r2SCAN predicts that Ti₂RhSi₂ (#12) has a nearest-neighbour bond length d(Rh–Si) of 2.30 angstrom and a nearest-neighbour bond length d(Ti–Si) of 2.59 angstrom. r2SCAN+U gives Li₅FeSi₂O₈ (#5) a nearest-neighbour bond length d(Si–O) of 1.60 angstrom, a nearest-neighbour bond length d(Li–O) of 1.85 angstrom and a nearest-neighbour bond length d(Fe–O) of 1.87 angstrom. r2SCAN predicts that ordered Mg₀.₅Zn₂.₅Pd₂ (#123) has a nearest-neighbour bond length d(Pd–Zn) of 2.60 angstrom and a nearest-neighbour bond length d(Mg–Zn) of 2.79 angstrom. r2SCAN predicts that CoNiRh₂ (#119) has a nearest-neighbour bond length d(Co–Rh) of 2.59 angstrom and a nearest-neighbour bond length d(Ni–Rh) of 2.59 angstrom. r2SCAN+rVV10 predicts that Na4LaY3Te8 (R-3m) has a nearest-neighbour bond length d(Y–Te) of 3.10 angstrom, a nearest-neighbour bond length d(Na–Te) of 3.16 angstrom and a nearest-neighbour bond length d(La–Te) of 3.19 angstrom. r2SCAN+rVV10 predicts that Li3Pm2YTe6 (C2/m) has a nearest-neighbour bond length d(Li–Te) of 3.03 angstrom, a nearest-neighbour bond length d(Y–Te) of 3.08 angstrom and a nearest-neighbour bond length d(Pm–Te) of 3.13 angstrom. r2SCAN predicts that Ba₂Pd₆AuP (#12) has a nearest-neighbour bond length d(Pd–P) of 2.29 angstrom, a nearest-neighbour bond length d(Pd–Au) of 2.72 angstrom and a nearest-neighbour bond length d(Ba–Pd) of 3.20 angstrom. r2SCAN predicts that MgCrVS4 (Imma) has a nearest-neighbour bond length d(Mg–S) of 2.42 angstrom, a nearest-neighbour bond length d(Cr–S) of 2.43 angstrom and a nearest-neighbour bond length d(V–S) of 2.44 angstrom. r2SCAN predicts that Ca2HfS4 (Pbam) has a nearest-neighbour bond length d(Hf–S) of 2.52 angstrom and a nearest-neighbour bond length d(Ca–S) of 2.79 angstrom. r2SCAN gives SrCu3S3 (R-3) a nearest-neighbour bond length d(Cu–S) of 2.31 angstrom and a nearest-neighbour bond length d(Sr–S) of 2.96 angstrom. r2SCAN+rVV10 predicts that Ca2CdSb2 (Cmc21) has a nearest-neighbour bond length d(Cd–Sb) of 2.82 angstrom and a nearest-neighbour bond length d(Ca–Sb) of 3.13 angstrom. r2SCAN gives Pd₂Au₆Bi (#12) a shortest Au–Au bond length of 2.80 angstrom and a nearest-neighbour bond length d(Pd–Bi) of 2.84 angstrom. r2SCAN gives Ag₅ClF₄ (#87) a nearest-neighbour bond length d(Ag–F) of 2.37 angstrom and a nearest-neighbour bond length d(Ag–Cl) of 2.54 angstrom. r2SCAN+rVV10 gives La₂GeAs (#63) a shortest Ge–Ge bond length of 2.75 angstrom and a nearest-neighbour bond length d(La–As) of 2.95 angstrom. r2SCAN predicts that CuAuSb (P4/nmm) has a nearest-neighbour bond length d(Cu–Au) of 2.70 angstrom and a nearest-neighbour bond length d(Cu–Sb) of 2.79 angstrom. r2SCAN predicts that La₂AgAl₃Ge₄ (#115) has a nearest-neighbour bond length d(Al–Ge) of 2.48 angstrom, a nearest-neighbour bond length d(Ag–Ge) of 2.67 angstrom and a nearest-neighbour bond length d(La–Ge) of 3.33 angstrom. r2SCAN gives YCu₆Al₅ (#70) a nearest-neighbour bond length d(Cu–Al) of 2.48 angstrom, a shortest Cu–Cu bond length of 2.49 angstrom and a nearest-neighbour bond length d(Y–Cu) of 3.11 angstrom. r2SCAN+U predicts that CuFeCm₂O₆ (#14) has a nearest-neighbour bond length d(Fe–O) of 1.98 angstrom, a nearest-neighbour bond length d(Cu–O) of 2.00 angstrom and a minimum Cm–O interatomic distance of 2.33 angstrom. r2SCAN predicts that Y₃IrPdAl₂Sn₂ (#38) has a nearest-neighbour bond length d(Ir–Al) of 2.60 angstrom, a nearest-neighbour bond length d(Y–Ir) of 2.67 angstrom, a nearest-neighbour bond length d(Pd–Al) of 2.76 angstrom and a nearest-neighbour bond length d(Pd–Sn) of 2.80 angstrom. r2SCAN predicts that MgRhPdGa (#216) has a nearest-neighbour bond length d(Mg–Pd) of 2.65 angstrom and a nearest-neighbour bond length d(Rh–Ga) of 2.65 angstrom. r2SCAN gives Y₂MnInC (#123) a nearest-neighbour bond length d(Mn–C) of 2.02 angstrom, a nearest-neighbour bond length d(Y–C) of 2.50 angstrom and a nearest-neighbour bond length d(Y–In) of 3.21 angstrom. r2SCAN+rVV10 predicts that C₁₀H₁₇N₃O₅S (#4) has a nearest-neighbour bond length d(H–O) of 0.97 angstrom, a nearest-neighbour bond length d(H–N) of 1.01 angstrom, a nearest-neighbour bond length d(C–H) of 1.08 angstrom, a nearest-neighbour bond length d(C–N) of 1.30 angstrom, a nearest-neighbour bond length d(C–O) of 1.34 angstrom and a shortest C–C bond length of 1.38 angstrom. r2SCAN gives Rb₃BiSb₂O₆ (#164) a nearest-neighbour bond length d(Sb–O) of 1.94 angstrom, a nearest-neighbour bond length d(Bi–O) of 2.35 angstrom and a nearest-neighbour bond length d(Rb–O) of 2.99 angstrom. r2SCAN+rVV10 predicts that Ta6O13(TeO3)2 (P63/m) has a nearest-neighbour bond length d(Ta–O) of 1.90 angstrom and a nearest-neighbour bond length d(Te–O) of 1.91 angstrom.